DFT results

When the NTiV₂ (100) surface (space group P4/nmm) (4.5 Å film) is calculated with HSE06 hybrid DFT, the computed VBM–CBM gap is 0.00 eV.
We ran HSE06 hybrid DFT on Rb3Ag3As2 (space group R-3m) and found that its computed VBM–CBM gap is 2.00 eV.